one extra Co atom in a BPSG network with three B and two P to every 14 Si, charge +1, mean over cells
functional: HSE06 on r2SCAN geometries
remark: not checked against measurements; the glass is a bond-switching model
E$_{m}$ for migration 10 Å away from the lowest-energy site: 1.77 eV

Ir interstitial in a-Ga$_{2}$O$_{3}$, charge 0, mean over cells
functional: PBEsol on r2SCAN geometries
remark: not checked against measurements; a learned potential made the glass; charge or spin leaves the guest in some cells
E$_{m}$ for migration 10 Å away from the lowest-energy site: 3.21 eV